Compound & Theory & Remark & Result \\
\hline
Mo0.5W0.5S2 on WSeS & r2SCAN+rVV10 with HSE06 band edges & this method failed a lab check: barrier for holes & ΔEv (WSeS relative to Mo0.5W0.5S2) 0.143 eV \\
YSi2(103) (I4_1/amd) on top of Po(100) (Pm-3m) & r2SCAN+rVV10 & - & work of separation 0.803 J/m^2; shortest nearest-neighbor distance across the interface 2.62 angstrom; work function of YSi2 minus that of Po -0.279 eV \\